Calculated properties

Task: estimate the DD-r2SCAN result for Mg on the Ga site adjacent to Be on the Ga site in monoclinic Ga2O3 (in its lowest form at each charge) (remark: the supercell may bias an open shell's anisotropy; not checked against measurements).
Answer: dΔE_f/dε for (001) in-plane biaxial strain (positive in tension), q = -1, εF = 0 at the VBM -12 meV/% and strain sensitivity of the charged-state formation energy at the VBM, q = -1, uniaxial tensile stress along [100], signed per unit tensile strain -27 meV/%

Task: estimate the r2SCAN+rVV10 result for CF2 adsorbed on fluorinated bixbyite Y2O3(111), with 9.3 F per nm² (coverage 0.52 per nm², intact) (remark: one of several forms of this termination; at best metastable, as a reacted form is lower in r2SCAN+rVV10).
Answer: minimum F-Y distance between adsorbate F and surface Y 2.48 angstrom, minimum C-Y distance between adsorbate C and surface Y 2.44 angstrom, minimum C-O distance between adsorbate C and surface O 1.38 angstrom and largest change in C–F bond distance upon adsorption 0.204 angstrom

Task: estimate the harmonic transition-state theory on rev-vdW-DF2 result for the reaction Ni(dmap)2* → Ni(dmap)* + dmap* on Al/Ni-terminated NiAl(110) precovered with 11.0 H per nm² (1.64 nm² cell, dmap: 1-dimethylamino-2-propoxide) (remark: this method missed its lab check on clean surfaces' barriers; the barrier may be far too high, as the path may not begin at the reactant's lowest pose; the saddle has no imaginary mode on a rigid slab; the surface itself rearranges; a lower path may have been missed; DFT didn't follow the whole path; may be too fast, as any rise to the separated fragments isn't counted).
Answer: decadic logarithm of the forward rate coefficient in s⁻¹ at 200 °C 5.8, decadic logarithm of the forward rate coefficient in s⁻¹ at 300 °C 7.0 and decadic logarithm of the forward rate coefficient in s⁻¹ at 400 °C 7.8

Task: estimate the DFT-r2SCAN result for Sb on the Se site in MgZn3Se4 in P-43m, No. 215 (an ordered alloy).
Answer: Bader charge of the Sb atom in charge state +4 0.70 e, Bader charge of the Sb atom in charge state +3 0.43 e, Bader charge of the Sb atom in charge state 0 -0.58 e and Bader charge of the Sb atom in charge state -1 -0.90 e

Q: What does r2SCAN ΔSCF on r2SCAN+rVV10 geometries give for a C atom (bonded to H, 2 C and Zr; one of 5 alike) of intact adsorbed ZrCp(NMe2)3 on p(2×2) asymmetric-dimer reconstruction of clean Ge(100) (coverage 0.78 per nm²) (remark: its lab check passed, but had no case like this; less sure, as electrons probably drifted into a level that the hole pulls down)?
A: The C 1s BE (vs. E_vac of the adsorbate-free surface, one-point calibration to experiment) is 290.87 eV.

Q: What does DFT-r2SCAN give for CuI in F-43m, No. 216 (in tension along [110], other stresses relaxed) (remark: past the first instability in r2SCAN)?
A: The lowest normal-mode frequency of a small supercell at tensile strain ε = 17.5% (centre-of-mass translations omitted, negative for an unstable mode) is -0.57 THz.

Q: What does r2SCAN on r2SCAN+rVV10 geometries give for one N2 molecule in amorphous SnO2 (at one cell's bottleneck, in a ring of 5 Sn and 5 O atoms, centred 1.64 Å from the nearest atom of the undisturbed glass, closest contact N to O 2.26 Å) (remark: not checked against measurements; a learned potential made the glass; bonds of the glass change; for the intact gas, which may also react with the glass)?
A: The ETS − E_gas for permeation (TS: highest point of the easiest path through the glass, gas: free-gas reference state) is 4.37 eV and the percolation barrier for diffusion through the glass, measured from the deepest site is 4.07 eV.

Task: estimate the HSE06 on r2SCAN geometries result for an O atom (bonded to 2 Ga and 1 Zn at 1.81 to 1.97 Å) in a-In–Ga–Zn–O with cation ratio In:Ga:Zn = 1:1:2 (defect-free, quenched sample 8) (remark: such values missed their lab check; a learned potential made the glass).
Answer: ¹⁷O quadrupolar coupling constant C_Q 5.02 MHz

Q: What does DFT-r2SCAN give for an O atom (bonded to 2 In and 2 Zn; 3.03 Å from the defect) at an O vacancy (charge 0; the missing O was bonded to 4 Zn; nearest metals Zn at 1.6 Å, Zn at 1.6 Å, Zn at 1.7 Å, Zn at 2.1 Å and Ga at 3.5 Å) in a-In–Ga–Zn–O with cation ratio In:Ga:Zn = 5:1:6 (remark: not checked against measurements; a learned potential made the glass; with the core hole its sign may differ)?
A: The initial-state oxygen 1s core-electron binding energy minus its mean value in the film without defects is 0.04 eV and the initial-state O 1s core-level binding energy shift relative to the same atom in the defect-free structure is -0.11 eV.

Q: What does DFT-HSE06 give for an O vacancy adjacent to Ga on the Al site in theta-Al2O3 in C2/m, No. 12 (charge -1, spin 1/2, on the Al site with 4 O at a mean 1.77 Å and the O site with 3 Al at a mean 1.79 Å, about C1 symmetry, nucleus: O with 3 Al at 1.88 to 1.94 Å and 1 Ga at 1.99 Å, 4.54 Å from the atom with the most spin)?
A: The ¹⁷O principal hyperfine coupling constant (smallest in magnitude) is -60.0 MHz, the ¹⁷O A-tensor eigenvalue of intermediate magnitude is -60.2 MHz, the ¹⁷O A-tensor eigenvalue of largest magnitude is -79.6 MHz and the core spin-polarisation contribution to A_iso(¹⁷O) is 4.21 MHz.

Task: estimate the r2SCAN+rVV10 result for a shorted MIM capacitor with a wurtzite Al0.67Sc0.33N(0001) dielectric and Mo(110) electrodes (8 cation planes thick, ordered alloy with zigzag chains of the rarer cation, bcc Mo strained to fit the film, abrupt single-domain model, with 1/3 N added for each outermost cation at its top interface, polarized away from the top interface) (remark: not checked against measurements; an electrode reconstructed; includes any change in the interface's reconstruction).
Answer: energy of the N-enriched interface relative to the stoichiometric one (N2 reservoir at 0 K, no corrections) -0.96 eV per N added

Task: estimate the TASK result for a W vacancy near the interface of a-Al2O3 on single-layer WSe2 (3.2 Å into the monolayer WSe2 from interface 2, at a site bonded to 6 Se) (remark: one site in one model; a metastable level in HSE06; includes a wider rearrangement of the stack; the carrier is trapped on other atoms nearby; not converged with the cell's size; a broken-symmetry spin state; the same calculation in HSE06 missed its lab check).
Answer: ε(-2/-3) − E_VBM (monolayer WSe2) 1.19 eV